{"compound": "amorphous InGaZnO4 of low density (5.53 g/cm³)", "system": "Ga atom (bonded to 5 O; 3.92 Å from the defect) at an O vacancy (charge 0; the missing O was bonded to 3 In and 1 Ga; nearest metals In at 1.7 Å, Ga at 1.8 Å, In at 2.4 Å, In at 2.6 Å and Zn at 3.3 Å)", "method": "r2SCAN", "remark": "not checked against measurements; a learned potential made the glass; with the core hole its sign may differ", "initial-state Ga 1s core-level shift (CLS) from the mean Ga binding energy in the defect-free film [eV]": 0.10, "initial-state Ga 1s core-level binding energy shift relative to the same atom in the defect-free structure [eV]": 0.03}